{"formula": "amorphous SiO2 with 4.1 OH per nm²", "case": "reaction O-H* + Mo(MeCp)(CO)2(NO) → O-Mo(CO)2(NO)* + MeCpH (Mo(MeCp)(CO)2(NO) = dicarbonyl(methylcyclopentadienyl)(nitrosyl)molybdenum) at a full inhibitor layer of bis(dimethylamino)dimethylsilane (bound by SiMe2(NMe2)2 + H* → SiC4H12N* + C2H7N; 2.1 per nm²), 1.45 nm² cell", "xc": "r2SCAN+rVV10", "remark": "not checked against measurements; from a constrained structure, not a true saddle; one patch of a glass that a learned potential made; the slab has a lower form", "transition-state energy relative to the separated reactants [eV]": 1.00, "activation barrier from the adsorbed state [eV]": 1.77, "ΔETS, inhibited minus uninhibited surface, each at its best site [eV]": 0.38}
{"formula": "bare TiN(100) surface", "case": "reaction GaCl3 → GaCl2* + Cl* at a full inhibitor layer of butanethiol (bound by BuSH → C4H9S* + ½ H2; 5.6 per nm²), less one molecule per cell,, 1.78 nm² slab cell, gas phase at 10 Pa", "xc": "transition-state theory on rev-vdW-DF2//r2SCAN+rVV10", "remark": "not checked against measurements; from a constrained structure, not a true saddle; other bonds change too; the reference layer relaxed to a lower form; the top may be a constrained point on the way into the layer; with estimated vibrations", "log10 of the net rate per site in s⁻¹ at 150 °C, ignoring competing reactions": -3.6, "log10 of the net rate per site in s⁻¹ at 250 °C, ignoring competing reactions": -3.0, "log10 of the net rate per site in s⁻¹ at 350 °C, ignoring competing reactions": -2.6}
{"formula": "aminated m-HfO2(001) (3.8 μ-NH2 and 3.8 μ-OH per nm²)", "case": "reaction C4H9S* → C4H8 + S* + H* at a full inhibitor layer of butanethiol (bound by BuSH + NH2* → C4H9S* + NH3; 3.8 per nm²), A = 1.06 nm² per cell", "xc": "optB88-vdW//r2SCAN+rVV10", "remark": "r2SCAN+rVV10 missed its lab check on layers' densities and losses; a higher saddle may lie on the way; other bonds change too; the slab has a lower form", "energy barrier to reaction [eV]": 2.88}
{"formula": "clean tungsten (110) surface", "case": "reaction Ru(EtCp)2 → C14H17Ru* + H* (by C-H scission; Ru(EtCp)2 = bis(ethylcyclopentadienyl)ruthenium) at a full inhibitor layer of butanethiol (bound by BuSH → C4H9S* + ½ H2; 6.1 per nm²), less one molecule per cell,, 1.48 nm² slab cell, gas phase at 10 Pa", "xc": "transition-state theory on optB88-vdW//r2SCAN+rVV10", "remark": "not checked against measurements; an unconfirmed saddle; the reference layer relaxed to a lower form; with estimated vibrations", "Arrhenius activation energy referenced to the adsorbed state at 250 °C [eV]": 1.23, "log10(k/s⁻¹) from the adsorbed state at 250 °C": 0.8, "log10 of the reverse rate constant in s⁻¹ at 250 °C": 8.7, "log10 of the reactive sticking coefficient at 250 °C": -10.9}